Simulation summary

| Formula | Symmetry | System | Theory | Remark | Result |
|---|---|---|---|---|---|
| Sn$_{4}$Cu$_{2}$Au | - | slab model of the (0001) surface, slab thickness of about 9 Å, surface indexed in the ordered cell | WC | - | calculated band gap 0.00 eV |
| Co8Ni3 | C2/m | - | SOGGA | doubtful: it includes the strain energy of another functional's geometry | formation energy 0.01 eV per atom |
| ordered Hf$_{1.5}$Ti$_{0.5}$Pd | P4mm | - | vdW-DF | - | density of states within about 0.4 eV of the Fermi level 0.702 states/eV per atom |
| B20 RuGe | P213 | Zr substituting for Ru, 1 in 16 | HSE03 | - | calculated gap between filled and empty levels 0.000 eV |
| Ga$_{2}$Pt$_{9}$Y | P4/mmm | neutral missing platinum atom (site 4 of 4), cell size N$_{atoms}$ = 24 | HSEsol | - | density of states within about 0.4 eV of the Fermi level 0.458 states/eV per atom |
| Na2InGaS4 | I-4 | - | HSE06 | - | volume 25.0 Å³ per atom |
| (100)-oriented Cr$_{3}$Mo$_{4}$ surface | I4/mmm | t$_{film}$ = 4.5 Å | r²SCAN+rVV10 | - | surface energy 3.71 J/m² |
| Sn$_{2}$O$_{3}$ | C2/m | two-dimensional crystal, 1-layer-thick film | LDA | - | cleavage energy 0.56 J/m² |
| MgAs$_{2}$ | - | slab model of the (001) surface, approx. thickness 8 Å, Sb instead of the outermost As | HSE06 | - | calculated smallest direct gap 1.663 eV |
| RuCo$_{3}$Zr$_{4}$Si$_{4}$ | P$\bar{1}$ | - | r2SCAN | - | calculated band gap 0.00 eV |
| (110)-oriented Ni$_{5}$Ti$_{3}$ surface | P4/mmm | t$_{film}$ = 10.8 Å | HSE06 | - | work function 4.10 eV |
| GaYGe | P3m1 | - | PBEsol | - | formation energy -0.71 eV per atom |